DFT results

With HSE, we obtain for a Ge atom (bonded to 1 Si at 2.40 Å and 2 Ge at 2.44 to 2.58 Å; 2.1 Å from the defect's centre; 6.4 Å into the Si0.5Ge0.5 from the interface) at a Si vacancy (charge 0; 4.9 Å into the Si0.5Ge0.5 from the interface) in a stack of pseudomorphic Si0.5Ge0.5 on Si(001) (remark: one small model of the interface) an IAO atomic charge of germanium in the electronic ground state of -0.05 e.